Sn substitution for Ni at the (110) TB in MnP-type NiSi, substituting on the most compressed Ni site, one solute atom per 0.68 nm²
functional: DFT (r2SCAN)
remark: not checked against measurements
E_seg relative to a substitutional site in bulk NiSi (negative if bound): -0.19 eV